We ran SCAN+rVV10 on Ca₄Mg₄SnGe₃ in I4mm (remark: doubtful: it includes the strain energy of another functional's geometry) and found that its mixing energy relative to CaMgSn and CaMgGe in the P4/nmm structure is 11.25 meV atom⁻¹.